Computed values

## Ca6 Se5 Te1 in C2/m
r2SCAN+rVV10 results
K/G: 1.46
longitudinal wave velocity: 4.99 km/s
shear-wave speed c_s: 2.98 km/s
average sound velocity: 3.30 km/s
Debye temperature T_D: 328 K
κ_min: 0.68 W/(m·K)

## Ag1 O8 Pt1 S2 in C2/m
r2SCAN shifted to the HSE06 gap results
RI (long-wavelength limit): 1.96
high-frequency relative permittivity: 3.83
real refractive index (589 nm): 2.10
optical birefringence (λ → ∞): 0.123
birefringence value (Δn) at λ = 589 nm: 0.184
absorption threshold for vertical transitions at α = 1 μm⁻¹: 2.68 eV

## titanium niobium sulfide (Ti2NbS6) in C2/m
r2SCAN+rVV10 results
atomic volume: 20 Å³ per atom

## intermetallic SrRhSn3 in I4mm
r2SCAN results
hyperbolic spectral bandwidth Δ(ħω): 0.00 eV
mean interband ε″ (800–2500 nm): 41